dissociation of adsorbed SiH$_3$N(CH$_3$)$_2$ into adsorbed N(CH$_3$)$_2$ and SiH$_3$ on the Ru/Si-terminated (110) surface of CsCl-structured RuSi bearing 14.4 Si atoms per nm², slab area 0.97 × 10⁻¹⁴ cm² per cell by harmonic transition-state theory on rev-vdW-DF2 (remark: this method missed its lab check on clean surfaces' barriers) → log10 of the rate constant of the forward reaction in s⁻¹ at 200 °C 6.7, log10 of the rate constant of the forward reaction in s⁻¹ at 300 °C 7.6, log10 of the rate constant of the forward reaction in s⁻¹ at 400 °C 8.2, log10 of the fraction of gas-phase collisions with the surface that lead to reaction at 300 °C -4.5
CHC* → CH* + C* over the Mo/Si-terminated tetragonal MoSi$_2$(110) surface by harmonic transition-state theory on rev-vdW-DF2 (remark: this method missed its lab check on barriers) → log10 of the rate constant of the forward reaction in s⁻¹ at 200 °C 0.9, log10 of the rate constant of the forward reaction in s⁻¹ at 300 °C 3.0, log10 of the rate constant of the forward reaction in s⁻¹ at 400 °C 4.5, log10 of the reverse rate constant in s⁻¹ at 300 °C, per site at unit coverages -5.3
reaction Ru(acac)3* + O* → Ru(CH3C(O)CHC(CH2)O)(acac)2* + OH* on Ru(0001) precovered with 5.0 O per nm², 1.59 nm² cell, acac: acetylacetonate by harmonic transition-state theory on RPBE//rev-vdW-DF2 (remark: may be too fast, as any rise to the separated fragments isn't counted) → log10 k$_{fwd}$ (s⁻¹ per site, unit coverages) at 200 °C 1.6, log10 k$_{fwd}$ (s⁻¹ per site, unit coverages) at 300 °C 3.6, log10 k$_{fwd}$ (s⁻¹ per site, unit coverages) at 400 °C 5.0
SiH$_3$CH$_3$* dissociation to SiH$_2$CH$_3$* + H* on the (10-12) face of Si-terminated TaSi$_2$ carrying 7.9 CH$_3$O per nm², slab area 1.53 × 10⁻¹⁴ cm² per cell by harmonic transition-state theory on rev-vdW-DF2 (remark: this method missed its lab check on clean surfaces' barriers; the surface itself rearranges; the layer rearranges into a lower form than its reference; an adsorbed state may be short-lived; it may split as it lands; the layer has a lower arrangement that the search missed; counts from the reactant's rearranged layer; the top may be too high, as its layer is in a higher form than the reactant's; the search may have missed a lower arrangement of the layer; may include a further rebuilding of the surface; the barrier may be far too high, as the top wasn't joined to the reactant; no saddle, as the path falls straight to the products) → log10 of the rate constant of the forward reaction in s⁻¹ at 200 °C 6.4, log10 of the rate constant of the forward reaction in s⁻¹ at 300 °C 7.0, log10 of the rate constant of the forward reaction in s⁻¹ at 400 °C 7.4
reaction Rh(EtCp)(CO)2* → Rh(cyclo[C(CHCH3)CHCHCHCH])(CO)2* + H* on Rh(111) precovered with 10.2 O per nm², slab area 1.57 × 10⁻¹⁴ cm² per cell by harmonic transition-state theory on optB88-vdW//rev-vdW-DF2 (remark: the same calculation in rev-vdW-DF2 missed its lab check on clean surfaces' barriers; the barrier may be far too high, as the path may not begin at the reactant's lowest pose; may be too fast, as any rise to the separated fragments isn't counted) → log10 of the rate constant of the forward reaction in s⁻¹ at 200 °C -0.9, log10 of the rate constant of the forward reaction in s⁻¹ at 300 °C 1.6, log10 of the rate constant of the forward reaction in s⁻¹ at 400 °C 3.4, log10 of the unblocked reaction probability per gas-surface encounter at 300 °C (no blocking by the layer) 0.0
Langmuir–Hinshelwood step acac(a) + HCOOH(a) → Hacac(a) + HCOO(a) over Pt(111), Hacac: acetylacetone (enol), acac: acetylacetonate by harmonic transition-state theory on RPBE//rev-vdW-DF2 → log10 k$_{fwd}$ (s⁻¹ per site, unit coverages) at 200 °C 11.5, log10 k$_{fwd}$ (s⁻¹ per site, unit coverages) at 300 °C 11.6, log10 k$_{fwd}$ (s⁻¹ per site, unit coverages) at 400 °C 11.7, log10 of the reverse rate constant in s⁻¹ at 300 °C, per site at unit coverages 11.4
elementary step C$_2$H$_5$* + * → CH$_3$* + CH$_2$* on Al-terminated NiAl(100) by harmonic transition-state theory on r²SCAN+rVV10//rev-vdW-DF2 (remark: the same calculation in rev-vdW-DF2 missed its lab check on barriers) → log10 of the rate constant of the forward reaction in s⁻¹ at 200 °C -5.5, log10 of the rate constant of the forward reaction in s⁻¹ at 300 °C -2.2, log10 of the rate constant of the forward reaction in s⁻¹ at 400 °C 0.1, log10 of the reverse rate constant in s⁻¹ at 300 °C, per site at unit coverages -8.8
CF$_2$C(OH)CHC(CF$_3$)OH* → CF$_3$C(O)CHC(CF$_2$)OH* + H* on Al/Cu-terminated η2-CuAl(001) (axes b < c < a) by harmonic transition-state theory on optB88-vdW//rev-vdW-DF2 (remark: the same calculation in rev-vdW-DF2 missed its lab check on barriers) → log10 of the rate constant of the forward reaction in s⁻¹ at 200 °C 7.5, log10 of the rate constant of the forward reaction in s⁻¹ at 300 °C 8.5, log10 of the rate constant of the forward reaction in s⁻¹ at 400 °C 9.2, log10 of the reverse rate constant in s⁻¹ at 300 °C, per site at unit coverages 0.4, log10 of the fraction of gas-phase collisions with the surface that lead to reaction at 300 °C 0.0
decomposition of adsorbed CCHCC to adsorbed CHC and adsorbed C2 on the Ir(100) surface by harmonic transition-state theory on rev-vdW-DF2 (remark: this method missed its lab check on barriers) → log10 of the rate constant of the forward reaction in s⁻¹ at 200 °C -1.6, log10 of the rate constant of the forward reaction in s⁻¹ at 300 °C 1.1, log10 of the rate constant of the forward reaction in s⁻¹ at 400 °C 2.9, log10 of the reverse rate constant in s⁻¹ at 300 °C, per site at unit coverages 1.3
SiHCl$_3$* dissociation to SiHCl$_2$* + Cl* on the (10-12) face of Si-terminated NbSi$_2$ carrying 7.8 CH$_3$ per nm², slab area 1.53 × 10⁻¹⁴ cm² per cell by harmonic transition-state theory on rev-vdW-DF2 (remark: this method missed its lab check on clean surfaces' barriers; the surface itself rearranges; the barrier may be too high, as the path starts above the reactants' lowest state; the layer rearranges into a higher form than its reference, and a lower one may exist; may include a further rebuilding of the surface; the barrier may be too low, as DFT didn't follow the whole path) → log10 of the rate constant of the forward reaction in s⁻¹ at 200 °C -13.1, log10 of the rate constant of the forward reaction in s⁻¹ at 300 °C -8.6, log10 of the rate constant of the forward reaction in s⁻¹ at 400 °C -5.4, log10 of the reverse rate constant in s⁻¹ at 300 °C, per site at unit coverages -10.2
reaction NiH(tmeda)Cl* → Ni(tmeda)Cl* + H* on Al-terminated Ni2Al3(10-11), tmeda: tetramethylethylenediamine by harmonic transition-state theory on RPBE//rev-vdW-DF2 → log10 of the rate constant of the forward reaction in s⁻¹ at 200 °C 8.8, log10 of the rate constant of the forward reaction in s⁻¹ at 300 °C 9.6, log10 of the rate constant of the forward reaction in s⁻¹ at 400 °C 10.2, log10 of the reverse rate constant in s⁻¹ at 300 °C, per site at unit coverages 7.8
MoF$_5$(a) → MoF$_4$(a) + F(a) on the Mo(110) surface with a preadsorbed aluminum density of 14.3 atoms/nm², slab area 1.12 × 10⁻¹⁴ cm² per cell by harmonic transition-state theory on r²SCAN+rVV10//rev-vdW-DF2 (remark: the same calculation in rev-vdW-DF2 missed its lab check on clean surfaces' barriers; an adsorbed state may be short-lived; it may split as it lands; may be too fast, as any rise to the separated fragments isn't counted) → log10 of the rate constant of the forward reaction in s⁻¹ at 200 °C 12.2, log10 of the rate constant of the forward reaction in s⁻¹ at 300 °C 12.3, log10 of the rate constant of the forward reaction in s⁻¹ at 400 °C 12.4